Calculated properties

* HZO (Pc), Ga–Al complex (Ga(Hf)–Al(Hf)), polar orthorhombic phase, Hf and Zr in alternate (001) planes, charge -1, spin 1/2, about C1 symmetry, nucleus: O with 1 Ga at 1.90 Å, 1 Zr at 2.16 Å and 1 Hf at 2.22 Å, 2.91 Å from the atom with the most spin: HSE06 (remark: this charge is never the stable one) ¹⁷O Fermi contact term -4.77 MHz, ¹⁷O anisotropic hfi parameter (A∥ − a)/2 -4.21 MHz, quadrupolar coupling constant χ of oxygen-17 -4.06 MHz, quadrupole asymmetry parameter 0.69, atomic spin population (Voronoi partitioning) 0.022 electrons, s-orbital spin population in the atom's PAW sphere 0.001 electrons
* monoclinic hafnia, Cu–Si complex (Cuᵢ–Si(Hf)), charge +2, spin 1/2, about C1 symmetry, nucleus: O with 1 Cu at 1.92 Å and 3 Hf at 2.13 to 2.17 Å, 1.92 Å from the atom with the most spin: r²SCAN on HSE06 geometries (remark: in a test radical the isotropic part was over 25% off the all-electron value) ¹⁷O Fermi contact term -30.1 MHz, ¹⁷O anisotropic hfi parameter (A∥ − a)/2 -15.3 MHz
* θ-aluminum oxide (C2/m), Si–Ga complex (Si(Al)–Ga(Al)), charge 0, spin 1/2, on the Al site with 4 O at a mean 1.77 Å and the Al site with 4 O at a mean 1.77 Å, about C1 symmetry, nucleus: O with 1 Ga at 1.90 Å and 3 Al at 1.91 to 1.94 Å, 3.37 Å from the atom with the most spin: HSE06 (remark: this charge is never the stable one) ¹⁷O Fermi contact term -81.0 MHz, ¹⁷O anisotropic hfi parameter (A∥ − a)/2 -8.30 MHz, quadrupolar coupling constant χ of oxygen-17 -1.73 MHz, quadrupole asymmetry parameter 0.20, atomic spin population (Voronoi partitioning) 0.059 electrons, s-orbital spin population in the atom's PAW sphere 0.009 electrons
* baddeleyite (zirconium dioxide), Ru at the Zr position, charge -1, spin 1/2, about C1 symmetry, nucleus: O with 3 Zr at 2.14 to 2.26 Å and 1 Ru at 2.16 Å, 2.16 Å from the atom with the most spin: HSE06 ¹⁷O Fermi contact term -9.45 MHz, ¹⁷O anisotropic hfi parameter (A∥ − a)/2 -3.99 MHz, quadrupolar coupling constant χ of oxygen-17 -2.21 MHz, quadrupole asymmetry parameter 0.34, atomic spin population (Voronoi partitioning) 0.020 electrons, s-orbital spin population in the atom's PAW sphere 0.001 electrons